Simulation summary

r²SCAN run on Zn2IrRh (No. 8) finished: Rh 4d electron count per atom (filled states) = 8.6, mean energy of the filled rhodium 4d states measured from the Fermi level = -2.58 eV, Ir 5d electron count per atom (filled states) = 8.3, mean energy of the filled iridium 5d states measured from the Fermi level = -2.88 eV, Zn 3d electron count per atom (filled states) = 10, mean energy of the filled zinc 3d states measured from the Fermi level = -7.28 eV
r²SCAN run on Mo2LaRbO8 (No. 126) finished: EFG Vzz (Rb) = 4.45 ×10²¹ V/m², asymmetry parameter of the electric field gradient at Rb = 0.00, magnitude of CQ(Rb) = 14.4 MHz, Rb NQR frequency ν_NQR (highest line) = 7.18 MHz, EFG Vzz (La) = 7.58 ×10²¹ V/m², asymmetry parameter of the electric field gradient at La = 0.00
r2SCAN + spin-orbit coupling run on InAl2N3 (Cc) finished: SOC-induced valence-band spin splitting = 5 meV, spin splitting of the conduction band = 0.00 meV
r²SCAN run on Bi2Ag2Pd5 (No. 12) finished: resistivity × MFP, worst axis = 13.9 ×10⁻¹⁶ Ω m²
r2SCAN+rVV10 run on Ce2SeCl2F2 (No. 166) finished: average net Bader charge per Ce atom = 2.13 e, average net Bader charge per Se atom = -1.22 e, average net Bader charge per Cl atom = -0.71 e, average net Bader charge per F atom = -0.81 e
r²SCAN run on CuEuLaO4 (No. 107) finished: VB1–VB2 splitting in the spin channel of the VBM = 0.02 eV
r²SCAN run on Zn11Pr (No. 141) finished: plasma frequency = 3.75 eV, RMS Fermi velocity = 6.01 ×10⁵ m/s, product of electrical resistivity ρ and carrier mean free path λ = 23.3 ×10⁻¹⁶ Ω m², minimum unscreened plasma frequency = 3.52 eV, largest principal plasma frequency = 4.17 eV, resistivity × MFP along the best axis = 20.2 ×10⁻¹⁶ Ω m²
r2SCAN + spin-orbit coupling run on KSnPS4 (P21/c) finished: SOC-induced valence-band spin splitting = 0.00 meV, valence-band spin-splitting strength αv = 0.00 eV Å, spin splitting of the conduction band = 0.00 meV, conduction-band spin-splitting constant α = 0.00 eV Å
HSE run on BiNaF4 (No. 123) finished: computed smallest valence-to-conduction band separation at the same k-point = 6.48 eV, computed Eg (with SOC) = 4.50 eV, computed direct band gap with SOC = 5.91 eV
r²SCAN run on RbK3(NO3)4 (R32) finished: Rb 4p electron count per atom (filled states) = 6.0, VBM-referenced center of mass of the occupied Rb 4p partial DOS = -8.74 eV, K 3p electron count per atom (filled states) = 6.0, VBM-referenced center of mass of the occupied K 3p partial DOS = -11.48 eV, N 2p electron count per atom (filled states) = 1.8, VBM-referenced center of mass of the occupied N 2p partial DOS = -7.69 eV
r²SCAN run on GaSb2O6 (No. 136) finished: unscreened intraband plasma energy = 2.96 eV, lowest-energy plasmon = 1.49 eV, transparency bandwidth above the plasmon resonance = 2.98 eV, absorptance averaged over the solar spectrum in the opaque limit = 71 %, daylight transmission at 10 nm thickness = 95 %, hyperbolic spectral bandwidth Δ(ħω) = 0.00 eV
r2SCAN+U run on NbNiSr2O6 (No. 87) finished: unscreened intraband plasma energy = 1.70 eV, minimum principal-axis bare plasma energy ħω_p,min = 1.57 eV, lowest-energy plasmon = 6.59 eV, absorptance averaged over the solar spectrum in the opaque limit = 82 %, daylight transmission at 10 nm thickness = 85 %, hyperbolic spectral bandwidth Δ(ħω) = 0.00 eV